{"compound": "InGaZnO4 in a low-density amorphous state at 4.75 g/cm³", "system": "O atom (of a hydroxyl; neighbours In at 2.08 Å (which has 4 O), In at 2.18 Å (6 O); H at 0.977 Å; 0.98 Å from the defect) at interstitial H (charge -1; as a hydroxyl; nearest metals In at 2.6 Å, Zn at 2.7 Å, In at 2.7 Å, Ga at 3.0 Å and Ga at 3.1 Å)", "method": "HSE06 ΔSCF on r2SCAN geometries", "remark": "a learned potential made the glass; metals trap two of the electrons, and in HSE06 such forms are almost never as stable as charge +1; without the cell's charged background, about 0.2 eV higher per unit of positive charge", "O 1s core-level shift (CLS) from the mean O binding energy in the pristine film [eV]": 1.07}
{"compound": "O(2×2)/Ru(0001) surface with hcp-site O at 1/4 ML coverage", "system": "surface Ru atom (bonded to 9 Ru, and to O and C of the adsorbate; 1.2 Å below the adsorbate-free surface's top heavy atom; one of 2 alike) beside intact adsorbed CoCp(CO)2, adsorbed at a surface density of 0.99 × 10¹⁴ per cm²", "method": "r2SCAN ΔSCF on r2SCAN+rVV10 geometries", "remark": "its lab check passed, but had no case like this", "E_B(Ru 3d5/2) (E_F = 0, calibrated to one experimental line) [eV]": 279.79, "Ru 3d5/2 CLS relative to the substrate component [eV]": -0.21, "initial-state contribution to the Ru 3d5/2 core-level shift relative to the substrate peak [eV]": -0.18, "core-hole screening contribution to the Ru 3d5/2 BE shift relative to the substrate signal [eV]": -0.03}